Calculated properties

## L12 Pt3Sn, Ca at the Sn position, 1 in 8
MN15-L results
density of states within about 0.4 eV of the Fermi level: 0.404 states/eV per atom

## ZrIrGa2 (space group Cmcm), Sc at the Zr position, 1 in 8
r2SCAN+SOC results
density of states within about 0.4 eV of the Fermi level: 0.444 states/eV per atom

## V2Pd3 (space group Cmcm), (100)-oriented surface, 13.5 Å film
DFT-r2SCAN results
remark: doubtful: the cells may be in different spin or electronic states, so their differences needn't come from the stated change
surface energy: 1.3 J/m²

## In2CuGa (space group P4/mmm)
PET-OMAD-S (machine-learned potential) results
volume: 19 Å³ per atom